Calculated properties

formula, symmetry, system, theory, remark, lowest stable charge [e]
zinc-blende BN, -, W interstitial (W_i), r2SCAN with HSE06 band edges, a lower state may be missing; a charge may not be stable, -2
monoclinic HfO2, -, substitutional Rh on the Hf site (RhHf), r2SCAN with HSE06 band edges, a further charge may be stable, -3
2H-MoSe2, P63/mmc, interstitial Ta, DD-RSH-CAM, a lower state may be missing; a further charge may be stable; this method missed its lab check, -1
beta-Ga2O3, -, F interstitial (F_i), r2SCAN with HSE06 band edges, a lower state may be missing, -1
hexagonal La2O3, -, substitutional Mo on the La site (MoLa), DD-RSH-CAM, a charge may not be stable, -3
YAl3N4, "Cm, #8", "Ru interstitial (Ru_i), atomically ordered alloy", r2SCAN with HSE06 band edges, a lower state may be missing; a further charge may be stable, -2
ZnSe, -, substitutional Sb on the Zn site (SbZn), DD-RSH-CAM, a further charge may be stable, -1
Ge, -, Zn interstitial (Zn_i), DD-RSH-CAM, a lower state may be missing; this method missed its lab check, 0.00